Computed values

## Si(110) surface covered with adsorbed chlorine, reaction GeH4(g) + Cl* → GeH3* + HCl(g) (exchange with a surface group; the two bonds swap partners) at a surface Si atom, cell cross-section 1.25 nm² parallel to the surface
r2SCAN+rVV10 results
remark: includes the strain of a crowded layer
Ge-Si bond length of the newly formed bond in the product: 2.45 Å

## 2×1-reconstructed Si(001), otherwise H-terminated, reaction GeCl4(g) → GeCl3* + Cl* (dissociative adsorption; GeCl3 goes to the Si atom and Cl to the Ge atom) at neighbouring atoms of two dimers in one row (bare Si and bare Ge), cell cross-section 2.36 nm² parallel to the surface
r2SCAN+rVV10 results
Ge-Si bond length of the newly formed bond in the product: 2.40 Å
Cl-Ge bond length of the newly formed bond in the product: 2.18 Å

## otherwise H-covered Si(001)-2×1, with one As atom in the nearest like top site that isn't bonded to the site, reaction Ge2H6(g) → GeH3* + GeH3* (dissociative adsorption) at the two atoms of one dimer (bare Si and bare Si), no H on As, 2.36 nm² cell
r2SCAN+rVV10 results
Ge–Si bond distance in the final state (FS) for the shorter of the two new bonds: 2.37 Å
larger of the two new germanium–silicon bond lengths in the product structure: 2.38 Å